Simulation summary

| formula | case | theory | remark | result |
|---|---|---|---|---|
| surface-hydroxylated (0001) α-Al<sub>2</sub>O<sub>3</sub> (areal density of bridging OH = 15.3 nm⁻²) | Al atom (bonded to 3 C, and to O of the surface) of intact adsorbed AlMe3, adsorbed at an areal density of 0.73/nm² | HSE06 ΔSCF on r2SCAN+rVV10 geometries | not checked against measurements | Al 2p3/2 core-level shift vs. Al bonded to 3 C in gas-phase Al(CH3)3 -2.51 eV |
| low quartz (SiO<sub>2</sub>) | aluminum on the silicon site (AlSi), charge +1, spin 1, about C2 symmetry, nucleus: O with 1 Si at 1.60 Å and 1 Al at 1.67 Å, 2.79 Å from the atom with the most spin, mean of 2 alike | DD-PBE0 on HSE06 geometries | HSE06, which gave the structure, may spread the hole too far | isotropic hyperfine interaction with the oxygen-17 nucleus -3.39 MHz; ¹⁷O anisotropic hfi parameter (A∥ − a)/2 -3.22 MHz; electric quadrupole interaction constant eQV_zz/h of O-17 -3.70 MHz; N↑ − N↓ in the atom's Voronoi cell 0.054 electrons |